{"formula": "Hf4C3", "sg": "#166", "xc": "PBEsol", "elastic constant C33 [GPa]": 348.4, "elastic constant C44 [GPa]": 68.86, "Poisson's ratio (Hill average)": 0.250, "longitudinal speed of sound in a polycrystal [km/s]": 5.099, "transverse speed of sound in a polycrystal [km/s]": 2.945, "elastic Debye temperature [K]": 404.9}
{"formula": "InAl3P3As", "sg": "#156", "xc": "HSE06", "elastic constant C33 [GPa]": 168.1, "elastic constant C44 [GPa]": 36.34, "Poisson's ratio (Hill average)": 0.270, "Vickers hardness (empirical estimate) [GPa]": 6.647, "longitudinal speed of sound in a polycrystal [km/s]": 6.422, "transverse speed of sound in a polycrystal [km/s]": 3.605}
{"formula": "SrLaRu2Ge2", "sg": "P4mm", "xc": "HISS", "elastic constant C33 [GPa]": 32.89, "elastic constant C44 [GPa]": 27.68, "Poisson's ratio (Hill average)": 0.199, "longitudinal speed of sound in a polycrystal [km/s]": 3.824, "transverse speed of sound in a polycrystal [km/s]": 2.343, "elastic Debye temperature [K]": 271.3}
{"formula": "WCo4Al5", "sg": "#123", "xc": "r²SCAN", "elastic constant C33 [GPa]": 257.3, "elastic constant C44 [GPa]": 146.5, "largest spin moment on one atom [μB]": 0.620, "Poisson's ratio (Hill average)": 0.254, "longitudinal speed of sound in a polycrystal [km/s]": 6.708, "transverse speed of sound in a polycrystal [km/s]": 3.852}
{"formula": "Mg2Zn3S4Se", "sg": "#119", "xc": "PBEsol", "elastic constant C33 [GPa]": 90.85, "elastic constant C44 [GPa]": 26.01, "Poisson's ratio (Hill average)": 0.347, "longitudinal speed of sound in a polycrystal [km/s]": 5.237, "transverse speed of sound in a polycrystal [km/s]": 2.537, "elastic Debye temperature [K]": 307.1}
{"formula": "Ba2Pt2Pd2As3", "sg": "#119", "xc": "r²SCAN", "elastic constant C33 [GPa]": 158.9, "elastic constant C44 [GPa]": 38.23, "Poisson's ratio (Hill average)": 0.327, "longitudinal speed of sound in a polycrystal [km/s]": 3.958, "transverse speed of sound in a polycrystal [km/s]": 2.006, "elastic Debye temperature [K]": 238.4}
{"formula": "YCdAsO", "sg": "#129", "case": "in the unit cell of YZnAsO", "xc": "r²SCAN", "elastic constant C33 [GPa]": 152.3, "elastic constant C44 [GPa]": 44.22, "Poisson's ratio (Hill average)": 0.297, "longitudinal speed of sound in a polycrystal [km/s]": 5.183, "transverse speed of sound in a polycrystal [km/s]": 2.782, "elastic Debye temperature [K]": 358.1}
{"formula": "KYO2", "sg": "#194", "case": "at a pressure of 10 GPa", "xc": "r²SCAN", "elastic constant C33 [GPa]": 203.0, "elastic constant C44 [GPa]": 53.11, "Poisson's ratio (Hill average)": 0.283, "longitudinal speed of sound in a polycrystal [km/s]": 6.971, "transverse speed of sound in a polycrystal [km/s]": 3.832, "elastic Debye temperature [K]": 520.2}
{"formula": "Ba2RuHgN", "sg": "#123", "xc": "LDA", "elastic constant C33 [GPa]": 313.2, "elastic constant C44 [GPa]": 26.89, "Poisson's ratio (Hill average)": 0.297, "longitudinal speed of sound in a polycrystal [km/s]": 3.910, "transverse speed of sound in a polycrystal [km/s]": 2.099, "elastic Debye temperature [K]": 241.9}
{"formula": "Mg2Hf2Sc", "sg": "#139", "xc": "PBEsol", "elastic constant C33 [GPa]": 93.27, "elastic constant C44 [GPa]": 59.02, "Poisson's ratio (Hill average)": 0.260, "longitudinal speed of sound in a polycrystal [km/s]": 4.175, "transverse speed of sound in a polycrystal [km/s]": 2.379, "elastic Debye temperature [K]": 282.7}
{"formula": "Hf3Te", "sg": "I-4", "xc": "r²SCAN", "elastic constant C33 [GPa]": 211.7, "elastic constant C44 [GPa]": 33.15, "Poisson's ratio (Hill average)": 0.342, "longitudinal speed of sound in a polycrystal [km/s]": 3.789, "transverse speed of sound in a polycrystal [km/s]": 1.858, "elastic Debye temperature [K]": 221.7}
{"formula": "ScInPbCl6", "sg": "#149", "xc": "PBEsol", "elastic constant C33 [GPa]": 14.59, "elastic constant C44 [GPa]": 6.81, "Poisson's ratio (Hill average)": 0.370, "longitudinal speed of sound in a polycrystal [km/s]": 2.621, "transverse speed of sound in a polycrystal [km/s]": 1.190, "elastic Debye temperature [K]": 127.6}
{"formula": "MgLa4Ag2Zn", "sg": "#166", "xc": "PBEsol", "elastic constant C33 [GPa]": 86.34, "elastic constant C44 [GPa]": 9.35, "Poisson's ratio (Hill average)": 0.402, "longitudinal speed of sound in a polycrystal [km/s]": 3.104, "transverse speed of sound in a polycrystal [km/s]": 1.258, "elastic Debye temperature [K]": 141.6}
{"formula": "Na3Ca3Sb2Bi", "sg": "P-62m", "xc": "PBEsol", "elastic constant C33 [GPa]": 70.12, "elastic constant C44 [GPa]": 24.51, "Poisson's ratio (Hill average)": 0.219, "longitudinal speed of sound in a polycrystal [km/s]": 3.932, "transverse speed of sound in a polycrystal [km/s]": 2.359, "elastic Debye temperature [K]": 253.7}
{"formula": "SrGa2As2", "sg": "#194", "case": "in the unit cell of SrGa2P2", "xc": "PBEsol", "elastic constant C33 [GPa]": 134.5, "elastic constant C44 [GPa]": 44.74, "Poisson's ratio (Hill average)": 0.281, "longitudinal speed of sound in a polycrystal [km/s]": 5.010, "transverse speed of sound in a polycrystal [km/s]": 2.766, "elastic Debye temperature [K]": 328.0}
{"formula": "CsGaCdCl6", "sg": "#149", "xc": "LDA", "elastic constant C33 [GPa]": 34.99, "elastic constant C44 [GPa]": 10.95, "Poisson's ratio (Hill average)": 0.385, "longitudinal speed of sound in a polycrystal [km/s]": 3.357, "transverse speed of sound in a polycrystal [km/s]": 1.454, "elastic Debye temperature [K]": 159.6}
{"formula": "Pt2CoAl3", "sg": "#123", "xc": "r²SCAN", "elastic constant C33 [GPa]": 254.2, "elastic constant C44 [GPa]": 94.55, "Poisson's ratio (Hill average)": 0.333, "longitudinal speed of sound in a polycrystal [km/s]": 5.296, "transverse speed of sound in a polycrystal [km/s]": 2.650, "elastic Debye temperature [K]": 373.4}
{"formula": "Zr4C3P", "sg": "R-3m", "xc": "HSE06", "elastic constant C33 [GPa]": 390.5, "elastic constant C44 [GPa]": 167.3, "Poisson's ratio (Hill average)": 0.206, "longitudinal speed of sound in a polycrystal [km/s]": 8.058, "transverse speed of sound in a polycrystal [km/s]": 4.906, "elastic Debye temperature [K]": 666.8}
{"formula": "TiSeS", "sg": "P-4m2", "xc": "rev-vdW-DF2", "elastic constant C33 [GPa]": 25.93, "elastic constant C44 [GPa]": 7.58, "Poisson's ratio (Hill average)": 0.281}
{"formula": "Sr2SBr2", "sg": "#166", "xc": "LDA", "elastic constant C33 [GPa]": 45.02, "elastic constant C44 [GPa]": 18.82, "Poisson's ratio (Hill average)": 0.291}
{"formula": "PbTl2Se2O8", "sg": "R-3m", "xc": "HSE06", "elastic constant C33 [GPa]": 24.93, "elastic constant C44 [GPa]": 7.50, "Poisson's ratio (Hill average)": 0.350, "longitudinal speed of sound in a polycrystal [km/s]": 2.144, "transverse speed of sound in a polycrystal [km/s]": 1.029, "elastic Debye temperature [K]": 133.1}
{"formula": "Mg4Pt2PdZn", "sg": "#166", "xc": "r²SCAN", "elastic constant C33 [GPa]": 204.0, "elastic constant C44 [GPa]": 32.70, "Poisson's ratio (Hill average)": 0.355, "longitudinal speed of sound in a polycrystal [km/s]": 4.176, "transverse speed of sound in a polycrystal [km/s]": 1.982, "elastic Debye temperature [K]": 264.3}
{"formula": "Sc3PdNi2", "sg": "#123", "xc": "HSE06", "elastic constant C33 [GPa]": 212.7, "elastic constant C44 [GPa]": 45.27, "Poisson's ratio (Hill average)": 0.293, "longitudinal speed of sound in a polycrystal [km/s]": 5.595, "transverse speed of sound in a polycrystal [km/s]": 3.028, "elastic Debye temperature [K]": 395.6}
{"formula": "Nb4CrMoB4", "sg": "#83", "xc": "PBEsol", "elastic constant C33 [GPa]": 502.2, "elastic constant C44 [GPa]": 217.4, "Poisson's ratio (Hill average)": 0.211, "longitudinal speed of sound in a polycrystal [km/s]": 8.216, "transverse speed of sound in a polycrystal [km/s]": 4.972, "elastic Debye temperature [K]": 722.7}